First-principles data

Si(110), with one H on each top Si atom, etch step Cl2(g) → Cl (on a further Si) + Cl (on the site's own Si and its neighbour H), with the surface's Si-H (the named bond) parted (the first reaction of Cl2 near the Si-H end group's bond of (*Si)(*SiH)2SiH), 1.25 nm² cell
functional: transition-state theory on RPBE//r²SCAN+rVV10
remark: r2SCAN+rVV10 missed its lab check on barriers; a lower path may exist; another bond may react more easily
log10(r/s⁻¹) for barrier crossing per vacant site from the gas at 1 Torr and 25 °C: -8.6
log10(r/s⁻¹) for barrier crossing per vacant site from the gas at 1 Torr and 250 °C: -3.6
log10(r/s⁻¹) for barrier crossing per vacant site from the gas at 1 Torr and 600 °C: -0.8

amorphous SiO2 with 4.1 F per nm², ligand transfer F* + Hacac → acac* + HF, which hands acac to a top Si atom (originally bonded to 3 O and 1 F), 1.45 nm² cell
functional: transition-state theory on ωB97M-V//r²SCAN+rVV10 with a CCSD(T) cluster correction
remark: r2SCAN+rVV10 missed its lab check on barriers; a higher saddle may lie on the way; one patch of a glass that a learned potential made
log10(rate/s⁻¹) per free site, from the gas at 1 Torr and 150 °C: -7.0
log10(rate/s⁻¹) per free site, from the gas at 1 Torr and 250 °C: -5.8
log10(rate/s⁻¹) per free site, from the gas at 1 Torr and 350 °C: -4.9
log10 of the surface reaction rate constant in s⁻¹ at 150 °C, from the adsorbed state: -2.4
log10 of the surface reaction rate constant in s⁻¹ at 250 °C, from the adsorbed state: 0.3
log10 of the surface reaction rate constant in s⁻¹ at 350 °C, from the adsorbed state: 2.1

Cl-covered Si(001)-2×1, reaction GeH2(g) + Cl* → GeH2Cl* (insertion in a surface bond) at a surface Ge atom next to Si, 2.36 nm² cell
functional: transition-state theory on rev-vdW-DF2//r²SCAN+rVV10
remark: not checked against measurements; a barrierless path may exist
log10(rate/s⁻¹) per free site from the gas at 1 Torr, 400 °C: 4.2
log10(rate/s⁻¹) per free site from the gas at 1 Torr, 600 °C: 3.6
log10(rate/s⁻¹) per free site from the gas at 1 Torr, 800 °C: 3.3
log10(rate/s⁻¹) per free site from the gas at 1 Torr, 1000 °C: 3.2
log10 of the surface reaction rate constant in s⁻¹, starting from the adsorbed state, at 400 °C: 11.9
log10 of the surface reaction rate constant in s⁻¹, starting from the adsorbed state, at 600 °C: 12.0

NH$_2$/NH-terminated β-Si$_3$N$_4$(0001) (6.0 NH$_2$ nm⁻², 6.0 NH nm⁻²), reaction N-SiH2Cl* + H → N-SiHCl* + H2 (hydrogen abstraction by a radical; following N-H* + SiH2Cl2 → N-SiH2Cl* + HCl; the grafted Si is bonded to one NH of the surface), A = 1.50 nm² per surface cell
functional: transition-state theory on RPBE//r²SCAN+rVV10
remark: not checked against measurements
log10(rate/s⁻¹) per free site from the gas at 1 Torr, 100 °C: 4.8
log10(rate/s⁻¹) per free site from the gas at 1 Torr, 200 °C: 5.0
log10(rate/s⁻¹) per free site from the gas at 1 Torr, 300 °C: 5.1
log10(rate/s⁻¹) per free site from the gas at 1 Torr, 400 °C: 5.2